DFT results

[r²SCAN] a-InGaZnO4 (low density, 4.75 g/cc), 11 O atoms (those within 4 Å of the defect) at an O vacancy holding one H (charge +1; as H on metal; the missing O was bonded to 1 In, 2 Ga and 1 Zn; nearest metals Ga at 1.9 Å, Ga at 2.2 Å, In at 2.3 Å, Zn at 2.5 Å and Ga at 3.0 Å) (remark: not checked against measurements; a learned potential made the glass; without the cell's charged background, about 0.2 eV higher per unit of positive charge): mean initial-state O 1s core-level shift (CLS) in binding energy vs. the same atoms without the defect = 0.13 eV